Calculated properties

Within DFT-PBEsol, HfO6Sr2Zr (P4/mmm, No. 123) is found to have a formation energy of -3.42 eV per atom.

Within PET-OMAD-S (machine-learned potential), AlIn4Sb5 (Cm, No. 8) is found to have a formation energy of -0.08 eV per atom.

Ni8Ta9Ti13 (R3m, No. 160) was studied in DFT-PBE, where its formation energy equals -0.07 eV per atom.

BaO2STi (P4/mmm, No. 123) was studied in MACE-MPA-0+D3(BJ) (machine-learned potential), where its formation energy equals -2.60 eV per atom.

AuPd (I4/mmm, No. 139) was studied in DFT-PBE, where its formation energy equals -0.07 eV per atom.

Within PBE+D3(BJ), W3MoS8 (P-6m2) is found to have a formation energy of -0.96 eV per atom.

δ-HfN was studied in DFT-PBE, where its formation energy equals -1.87 eV per atom. Experimentally, it has a formation enthalpy of -88.2 kcal/mol (B1, 298 K).

Within vdW-DF, Al2SSe (P-3m1, No. 164) (remark: doubtful: it includes the strain energy of another functional's geometry) is found to have a formation energy of -0.97 eV per atom.

Mn2FeNi (P4/mmm) was studied in optB88-vdW, where its formation energy equals 0.05 eV per atom.

Within rSCAN, Ir2Au2Ga3Al3 (Pm) (remark: doubtful: it includes the strain energy of another functional's geometry) is found to have a formation energy of -0.53 eV per atom.

Within vdW-DF-C09, CaGe4S5 (I4/mmm, No. 139) is found to have a formation energy of -0.93 eV per atom.

C2Ge2Nb3Sn (P3m1, No. 156) was studied in DFT-PBE, where its formation energy equals 0.39 eV per atom.

Within DFT-PBEsol, GeSc2Te4 (I-4m2, No. 119) is found to have a formation energy of -0.81 eV per atom.

Within DFT (r2SCAN), Co4HfSi4Zr (Cmmm, No. 65) (remark: doubtful: it includes the strain energy of another functional's geometry) is found to have a formation energy of -0.74 eV per atom.

Within PET-OMAD-S (machine-learned potential), Sn2SSe (R-3m) is found to have a formation energy of -0.45 eV per atom.

AlGaMgO4 (R3m, No. 160) was studied in DFT (LDA), where its formation energy equals -2.62 eV per atom.

HgPb4Se5 (I4/mmm, No. 139) was studied in DFT-PBEsol, where its formation energy equals -0.43 eV per atom.

Ir2NiPdSi4 (Pm, No. 6) was studied in SCAN (remark: doubtful: it includes the strain energy of another functional's geometry), where its formation energy equals -0.66 eV per atom.

Within DFT-PBE, S3Se5W4 (P3m1, No. 156) (P3m1 atomic arrangement with 15% mixed pairs) (remark: doubtful: it includes the strain energy of another functional's geometry) is found to have a formation energy of -0.65 eV per atom.

Within SCAN, C2Co3Mg2Pd3 (P-4m2, No. 115) (remark: doubtful: it includes the strain energy of another functional's geometry) is found to have a formation energy of 0.01 eV per atom.

Within DFT-PBE, Hf4S5Se2Te (Cm) (remark: doubtful: it includes the strain energy of another functional's geometry) is found to have a formation energy of -1.39 eV per atom.

Within DFT (LDA), anticotunnite Na2S is found to have a formation energy of -1.13 eV per atom. When Na2S (Fm-3m) is measured, the formation enthalpy is -373.2 kJ/mol (298 K).

Within optB88-vdW, BiCl4Cu (C2/m, No. 12) (remark: doubtful: it includes the strain energy of another functional's geometry) is found to have a formation energy of -0.91 eV per atom.

Within DFT-PBE, LaO6Ti2Yb (P4/mmm, No. 123) is found to have a formation energy of -3.25 eV per atom.

beta-GaAlO3 (C2/m) was studied in MACE-MPA-0 (machine-learned potential), where its formation energy equals -2.60 eV per atom.

BiScAl2O6 (I-42m) was studied in DFT (r2SCAN), where its formation energy equals -2.79 eV per atom.

NiSi (F-43m, No. 216) was studied in DFT (LDA) (remark: doubtful: it includes the strain energy of another functional's geometry), where its formation energy equals 0.27 eV per atom. In the lab, NiSi (Pnma) shows a formation enthalpy of -20.6 kcal/mol (298 K).

Within PET-OMat-S (machine-learned potential), As4S3Te3 (C2/m) (remark: doubtful: it includes the strain energy of another functional's geometry) is found to have a formation energy of 0.02 eV per atom.

Within PET-MAD-S 1.6 (machine-learned potential), MoS6W (P4/mmm, No. 123) is found to have a formation energy of -0.14 eV per atom.

AlCu2InO4 (Imm2, No. 44) was studied in SevenNet-l3i5+D3(BJ) (machine-learned potential), where its formation energy equals -1.57 eV per atom.

Within PET-OMAD-S (machine-learned potential), Sn4AlInN2 (P-6m2) is found to have a formation energy of 0.27 eV per atom.

Within DFT-PBE, O6SnSr2Ti (P4/mmm, No. 123) (remark: doubtful: it includes the strain energy of another functional's geometry) is found to have a formation energy of -2.63 eV per atom.